We ran DFT (r2SCAN) on cubic TiFeCuSn (F-43m, No. 216) and found that its electrons per atom (filled shells, Ti 3d) is 3.0, its band centre from the Fermi level (filled shells, Ti 3d) is -2.01 eV, its electrons per atom (filled shells, Fe 3d) is 6.9, its band centre from the Fermi level (filled shells, Fe 3d) is -2.25 eV, its electrons per atom (filled shells, Cu 3d) is 9.7 and its band centre from the Fermi level (filled shells, Cu 3d) is -3.96 eV.
When hexagonal HfTi2 (P6/mmm, No. 191) is calculated with DFT (r2SCAN), the states at the Fermi level per eV per atom of its element (Hf 5d) is 0.34 and the states at the Fermi level per eV per atom of its element (Ti 3d) is 0.56.
We ran DFT (r2SCAN) on AuInGeS3 (Cmcm) and found that its density is 6.16 g/cm³.
We ran r2SCAN+rVV10 on monoclinic C3H4N2O2 (C2/c, No. 15) and found that its nearest neighbours (H–N) is 1.02 Å, its nearest neighbours (C–H) is 1.09 Å and its nearest neighbours (C–O) is 1.23 Å.